Calculated properties

Q: What does optB86b-vdW on r2SCAN geometries give for Y diffusion by exchange with a vacancy in ZrN (Fm-3m, cubic) (at a Zr lattice site with a paired Zr vacancy, rich limits bounded by the pure elements or by spontaneously forming vacancies, no competing compounds included) (remark: the same calculation in r2SCAN missed its lab check; diffusion in real samples may be far faster)?
A: The Zr-rich activation energy for diffusion via equilibrium vacancies is 7.23 eV and the N-rich activation energy for diffusion via equilibrium vacancies is 4.41 eV.

Task: estimate the RPBE on r2SCAN geometries result for La diffusion by exchange with a vacancy in Ti3SiC2 (P63/mmc, hexagonal) (occupying the Si lattice site, associated with a missing Si atom) (remark: the same calculation in r2SCAN missed its lab check; diffusion in real samples may be far faster).
Answer: equilibrium-vacancy diffusion activation energy with μ_Si set to bulk Si 2.65 eV

Task: estimate the PBEsol on r2SCAN geometries result for migration of the Ru vacancy in RuSi (Pm-3m, cubic) (self-diffusion, element-rich limits from the pure elements or the onset of spontaneous vacancy formation, other compounds neglected) (remark: the same calculation in r2SCAN missed its lab check; sensitive to the numerical settings; diffusion in real samples may be far faster).
Answer: Ru-rich activation energy for diffusion via equilibrium vacancies 5.51 eV and Si-rich activation energy for diffusion via equilibrium vacancies 4.59 eV

Q: What does RPBE on r2SCAN geometries give for Zn diffusion by exchange with a vacancy in Mo2C (Pbcn, orthorhombic) (replacing molybdenum, paired with a molybdenum vacancy, axes a < c < b, rich limits from the pure elements or spontaneous vacancy formation, competing compounds not considered) (remark: the same calculation in r2SCAN missed its lab check; diffusion in real samples may be far faster)?
A: The Mo-rich activation energy for diffusion via equilibrium vacancies is 4.99 eV and the C-rich activation energy for diffusion via equilibrium vacancies is 4.71 eV.